At the PET-OMat-S (machine-learned potential) level, IrCo3Ni in Imm2 (-2% biaxial strain in the (010) plane) shows a volume of 11.4 Å³/atom.
According to PBEsol, Ta2NbMo6 in C2/m has a volume of 16.0 Å³/atom.